DFT results

## CaTe (F-43m)
r²SCAN+rVV10 results
calculated density: 3.19 g/cm³
cohesive energy Ec: 3.96 eV/atom
experiment: CaTe (B1, Fm-3m): density = 4.33 g/cm³; CaTe (Fm-3m): cohesive energy = 662 kJ/mol (heats of formation)

## trirutile MgSb2O6
derived from r²SCAN and from diffusion Monte Carlo on cohesion (with LDA's fixed nodes) results
DMC cohesive energy density: 0.418 eV/Å³

## Co21Ga2B6 (Fm-3m)
r2SCAN results
atomic volume: 9.7 A^3/atom

## FeSeO4 (Cmcm)
HSE06 results
net magnetic moment μ: 0.00 μ_B/atom